Calculated properties

With DFT (PBEsol), we obtain for YSc5GaN7 (Cm) (+2.4% biaxial strain in the (001) plane, other dimensions held) (remark: doubtful: the gap is so narrow that the bands may be inverted) a hole effective mass mh* harmonically averaged over directions of 0.432 m₀. With PBE+D3, we obtain for rhombohedral Zn₅S₄Se (#160) a hole effective mass mh* harmonically averaged over directions of 0.385 m₀. With DFT (PBEsol), we obtain for Zn3SiGe2N6 (C2/m) (remark: doubtful) a hole effective mass mh* harmonically averaged over directions of 0.647 m₀. With vdW-DF-C09, we obtain for monoclinic BaSrTi₂O₆ (BST50) (#6) (at 1.5 GPa) (remark: doubtful) a hole effective mass mh* harmonically averaged over directions of 1.119 m₀. Calculations on rhombohedral GeSi₄C₅ (#160) (biaxially strained by -1.5% in the (0001) plane) with DFT (PBE) yield a hole effective mass mh* harmonically averaged over directions of 0.573 m₀, a strain energy of 8.831 meV/atom and a mean in-plane normal stress in the tension-positive convention of -8.873 GPa. With DFT (PBE), we obtain for 10H-zinc sulfide a hole effective mass mh* harmonically averaged over directions of 0.397 m₀. Measurements on ZnS (phase not stated) find a hole mass of 0.58 m_e (300 K, zincblende and wurtzite not distinguished). Calculations on monoclinic GeSi₂N₄ (#6) (uniaxial [100] strain of +1.5%) with DFT (PBEsol) yield a hole effective mass mh* harmonically averaged over directions of 1.176 m₀, a strain energy of 1.996 meV/atom and a longitudinal stress in uniaxial tension (+) or compression (−) of 3.996 GPa. With DFT (PBEsol), we obtain for tetragonal Sn₃CaSr₂O₉ (#123) (at 4.5 GPa) (remark: doubtful) a hole effective mass mh* harmonically averaged over directions of 0.995 m₀. With DFT (PBEsol), we obtain for monoclinic AlScLa₂O₆ (#12) (biaxially strained by +3% in the (100) plane) a hole effective mass mh* harmonically averaged over directions of 1.671 m₀, a strain energy of 23.17 meV/atom and a mean in-plane normal stress in the tension-positive convention of 9.887 GPa. Calculations on monoclinic PtZrS₄ (#10) (uniaxial [010] strain of -3%) with DFT (PBEsol) (remark: doubtful) yield a hole effective mass mh* harmonically averaged over directions of 0.545 m₀. Calculations on stolzite (lead tungstate) (at 6 GPa) with DFT (PBE) yield a hole effective mass mh* harmonically averaged over directions of 1.371 m₀. With PBE+D3(BJ), we obtain for tetragonal Zn₂SSe (#115) (biaxially strained by +0.75% in the (110) plane) a hole effective mass mh* harmonically averaged over directions of 0.319 m₀, a strain energy of 0.558 meV/atom and a mean in-plane normal stress in the tension-positive convention of 0.594 GPa. With SCAN, we obtain for orthorhombic TiZr₃Se₈ (#25) a hole effective mass mh* harmonically averaged over directions of 0.531 m₀. Calculations on cubic Sr₂Ta₂O₇ (strontium pyrotantalate) (#227) with revPBE yield a hole effective mass mh* harmonically averaged over directions of 1.359 m₀. Calculations on tetragonal CaNaSb (#129) with DFT-LDA yield a hole effective mass mh* harmonically averaged over directions of 1.796 m₀. With DFT (PBEsol), we obtain for a sheet of AlCl3 (-1% biaxial strain in its plane) (remark: doubtful) a hole effective mass mh* harmonically averaged over directions of 1.524 m₀.